Simulation summary

compound, system, theory, remark, electron energy at the peak of the ionization cross section [eV]
gaseous SnF2(OH)2, name: difluorodihydroxotin, binary-encounter-Bethe (BEB) theory on G0W0 levels//ωB97X-D3(BJ), not checked against measurements, 99
gaseous PH2(NMe2), name: (dimethylamino)phosphine, binary-encounter-Bethe (BEB) theory on G0W0 levels//ωB97X-D3(BJ), not checked against measurements, 70
gaseous EtSH, name: ethanethiol, binary-encounter-Bethe (BEB) theory on G0W0 levels//ωB97X-D3(BJ), not checked against measurements, 68
gaseous Si(allyl)Me3, name: (allyl)trimethylsilane, binary-encounter-Bethe (BEB) theory on G0W0 levels//ωB97X-D3(BJ), not checked against measurements, 69
gaseous GeH2(OMe2), name: (dimethyl ether)dihydridogermanium, binary-encounter-Bethe (BEB) theory on G0W0 levels//ωB97X-D3(BJ), not checked against measurements, 66
gaseous tBu, name: tert-butyl radical, binary-encounter-Bethe (BEB) theory on G0W0 levels//ωB97X-D3(BJ), not checked against measurements, 72
gaseous SnCl2(OMe2), name: dichloro(dimethyl ether)tin, binary-encounter-Bethe (BEB) theory on G0W0 levels//ωB97X-D3(BJ), not checked against measurements, 68
gaseous AlCpMe2, name: (cyclopentadienyl)dimethylaluminium, binary-encounter-Bethe (BEB) theory on G0W0 levels//ωB97X-D3(BJ), not checked against measurements, 68
gaseous CNMe, name: methyl isocyanide, binary-encounter-Bethe (BEB) theory on G0W0 levels//ωB97X-D3(BJ), not checked against measurements, 80
gaseous B(OMe)2, name: dimethoxoboron, binary-encounter-Bethe (BEB) theory on G0W0 levels//ωB97X-D3(BJ), not checked against measurements, 82
gaseous SiH2I, name: iodosilyl radical, binary-encounter-Bethe (BEB) theory on G0W0 levels//ωB97X-D3(BJ), not checked against measurements, 53
gaseous Sn(NEtMe)4, name: tetrakis(ethylmethylamido)tin, binary-encounter-Bethe (BEB) theory on G0W0 levels//ωB97X-D3(BJ), not checked against measurements, 72